DFT results

## ZnTe (F-43m) with 6.25% of the Zn atoms replaced by Ga (1.1×10²¹ cm⁻³), non-SOC calculation, ordered array of charge-neutral dopants, undoped r2SCAN+rVV10 cell parameters
TASK on r2SCAN geometries results
remark: not checked against measurements
energy shift of the top of the valence band on doping, with the cores of the host atoms lined up: -0.016 eV
spectral weight retained by the valence band edge: 99 %
projection of the VBM state onto Ga: 0.5 %
valence band edge spin splitting (minority minus majority): 0.027 eV

## MgZnO2:In (Pmc2₁, No. 26) with In substituting for 3.12% of the Mg (6.6×10²⁰ cm⁻³), ordered alloy supercell, periodic charge-neutral doping, pristine r2SCAN lattice constants, SOC not included
LAK on r2SCAN geometries results
remark: not checked against measurements
energy shift of the top of the valence band on doping, with the cores of the host atoms lined up: -0.016 eV
spectral weight retained by the valence band edge: 97 %
projection of the VBM state onto In: 0.0 %
CBM shift upon doping, with host-core alignment: -0.172 eV
fraction of spectral weight preserved at the conduction band edge: 94 %
indium character of the conduction band edge: 8.5 %

## cubic SrTiO3 (Pm-3m) with F on 2.08% of the O sites (1.0×10²¹ cm⁻³), periodic array of neutral dopants, at the undoped r2SCAN lattice, no spin-orbit coupling
LAK on r2SCAN geometries results
remark: not checked against measurements; forms that distort the whole host were lower
energy shift of the top of the valence band on doping, with the cores of the host atoms lined up: -0.059 eV
spectral weight retained by the valence band edge: 98 %
projection of the VBM state onto F: 0.1 %
CBM shift upon doping, with host-core alignment: 0.076 eV
fraction of spectral weight preserved at the conduction band edge: 99 %
fluorine character of the conduction band edge: 0.0 %

## β-Ga2O3 (space group C2/m) doped with 3.2×10²¹ cm⁻³ Pb (8.33% substitution on the Ga sublattice), ordered array of neutral impurities, 6 nearest-neighbor O, pure host's r2SCAN lattice, local symmetry Cs, spin-orbit coupling neglected
LAK on r2SCAN geometries results
remark: not checked against measurements; its carriers are neither clearly free nor bound
energy shift of the top of the valence band on doping, with the cores of the host atoms lined up: -0.037 eV
spectral weight retained by the valence band edge: 81 %
projection of the VBM state onto Pb: 0.5 %
valence band edge spin splitting (minority minus majority): 0.067 eV

## Se-doped SiGe (F-43m, 7.3×10²⁰ cm⁻³, 3.12% of Ge sites substituted), ordered alloy supercell, periodic charge-neutral doping, pristine r2SCAN lattice constants, SOC not included
TASK on r2SCAN geometries results
remark: not checked against measurements; its carriers are neither clearly free nor bound
energy shift of the top of the valence band on doping, with the cores of the host atoms lined up: -0.102 eV
spectral weight retained by the valence band edge: 97 %
projection of the VBM state onto Se: 1.8 %

## AlSb (F-43m) with 6.25% of the Sb atoms replaced by C (1.1×10²¹ cm⁻³), non-SOC calculation, ordered array of charge-neutral dopants, undoped r2SCAN+rVV10 cell parameters
r2SCAN meta-GGA results
remark: not checked against measurements
energy shift of the top of the valence band on doping, with the cores of the host atoms lined up: 0.097 eV
spectral weight retained by the valence band edge: 91 %
projection of the VBM state onto C: 1.8 %
CBM shift upon doping, with host-core alignment: -0.021 eV
fraction of spectral weight preserved at the conduction band edge: 83 %
carbon character of the conduction band edge: 4.3 %

## α-Ga2O3 (R-3c) with Zr on 1.56% of the Ga sites (6.5×10²⁰ cm⁻³), periodic array of neutral dopants, at the undoped r2SCAN lattice, no spin-orbit coupling
r2SCAN meta-GGA results
remark: not checked against measurements
energy shift of the top of the valence band on doping, with the cores of the host atoms lined up: -0.029 eV
spectral weight retained by the valence band edge: 97 %
projection of the VBM state onto Zr: 0.0 %
CBM shift upon doping, with host-core alignment: 0.030 eV
fraction of spectral weight preserved at the conduction band edge: 98 %
zirconium character of the conduction band edge: 0.2 %

## Zn2SnO4 (P4122) with Sb replacing 12.5% of the Zn atoms, i.e. 3.1×10²¹ Sb atoms per cm³, periodic supercell, dopant charge state q = 0, site next to 4 O, undoped r2SCAN cell parameters, site point group 2, SOC not included
LAK on r2SCAN geometries results
remark: not checked against measurements; its carriers are neither clearly free nor bound
energy shift of the top of the valence band on doping, with the cores of the host atoms lined up: -0.072 eV
spectral weight retained by the valence band edge: 86 %
projection of the VBM state onto Sb: 0.5 %

## S-doped InSb (F-43m, 2.3×10²⁰ cm⁻³, 1.56% of Sb sites substituted), non-SOC calculation, ordered array of charge-neutral dopants, undoped r2SCAN+rVV10 cell parameters
r2SCAN meta-GGA results
remark: not checked against measurements
energy shift of the top of the valence band on doping, with the cores of the host atoms lined up: -0.032 eV
spectral weight retained by the valence band edge: 97 %
projection of the VBM state onto S: 0.4 %
CBM shift upon doping, with host-core alignment: -0.133 eV
fraction of spectral weight preserved at the conduction band edge: 88 %
sulfur character of the conduction band edge: 1.4 %

## GaAlAs2 (space group P-4m2) in which Zn replaces 6.25% of the Al atoms (6.8×10²⁰ cm⁻³), ordered alloy supercell, periodic charge-neutral doping, pristine r2SCAN lattice constants, SOC not included
TASK on r2SCAN geometries results
remark: not checked against measurements
energy shift of the top of the valence band on doping, with the cores of the host atoms lined up: 0.109 eV
spectral weight retained by the valence band edge: 95 %
projection of the VBM state onto Zn: 2.4 %
CBM shift upon doping, with host-core alignment: 0.048 eV
fraction of spectral weight preserved at the conduction band edge: 99 %
zinc character of the conduction band edge: 0.2 %

## C-doped InSb (F-43m, 4.5×10²⁰ cm⁻³, 3.12% of In sites substituted), non-SOC calculation, ordered array of charge-neutral dopants, undoped r2SCAN+rVV10 cell parameters
LAK on r2SCAN geometries results
remark: not checked against measurements; its carriers are neither clearly free nor bound
energy shift of the top of the valence band on doping, with the cores of the host atoms lined up: -0.027 eV
spectral weight retained by the valence band edge: 95 %
projection of the VBM state onto C: 0.4 %
valence band edge spin splitting (minority minus majority): 0.004 eV

## 3C polytype of SiC (F-43m) with titanium substituting for 3.12% of the silicon at a dopant density of 1.5×10²¹ cm⁻³, neutral dopants in a periodic supercell, undoped r2SCAN lattice parameters, without SOC
TASK on r2SCAN geometries results
remark: not checked against measurements
energy shift of the top of the valence band on doping, with the cores of the host atoms lined up: -0.106 eV
spectral weight retained by the valence band edge: 97 %
projection of the VBM state onto Ti: 2.5 %
CBM shift upon doping, with host-core alignment: 0.002 eV
fraction of spectral weight preserved at the conduction band edge: 91 %
titanium character of the conduction band edge: 7.0 %

## CdTe (F-43m) with Li on 6.25% of the Cd sites (9.0×10²⁰ cm⁻³), periodic array of neutral dopants, at the undoped r2SCAN+rVV10 lattice, no spin-orbit coupling
TASK on r2SCAN geometries results
remark: not checked against measurements
energy shift of the top of the valence band on doping, with the cores of the host atoms lined up: 0.041 eV
spectral weight retained by the valence band edge: 98 %
projection of the VBM state onto Li: 0.3 %
CBM shift upon doping, with host-core alignment: 0.193 eV
fraction of spectral weight preserved at the conduction band edge: 95 %
lithium character of the conduction band edge: 0.4 %

## InSb (F-43m) with C on 1.56% of the In sites (2.3×10²⁰ cm⁻³), periodic array of neutral dopants, at the undoped r2SCAN+rVV10 lattice, no spin-orbit coupling
LAK on r2SCAN geometries results
remark: not checked against measurements
energy shift of the top of the valence band on doping, with the cores of the host atoms lined up: -0.012 eV
spectral weight retained by the valence band edge: 97 %
projection of the VBM state onto C: 0.2 %

## Os-doped 2H-MoS2 (P63/mmc) with 4.17% of Mo sites substituted (7.7×10²⁰ cm⁻³), bulk layered material, dopants in the neutral charge state, periodically repeated, pristine-host r2SCAN+rVV10 cell, C2v (mm2) point symmetry at the dopant site, without SOC
LAK on r2SCAN+rVV10 geometries results
remark: not checked against measurements
energy shift of the top of the valence band on doping, with the cores of the host atoms lined up: -0.078 eV
spectral weight retained by the valence band edge: 85 %
projection of the VBM state onto Os: 7.4 %
CBM shift upon doping, with host-core alignment: -0.023 eV
fraction of spectral weight preserved at the conduction band edge: 71 %
osmium character of the conduction band edge: 1.3 %

## Sn-doped GaSb (F-43m, 5.5×10²⁰ cm⁻³, 3.12% of Sb sites substituted), non-SOC calculation, ordered array of charge-neutral dopants, undoped r2SCAN+rVV10 cell parameters
LAK on r2SCAN geometries results
remark: not checked against measurements
energy shift of the top of the valence band on doping, with the cores of the host atoms lined up: 0.101 eV
spectral weight retained by the valence band edge: 97 %
projection of the VBM state onto Sn: 4.1 %
CBM shift upon doping, with host-core alignment: 0.068 eV
fraction of spectral weight preserved at the conduction band edge: 99 %
tin character of the conduction band edge: 0.6 %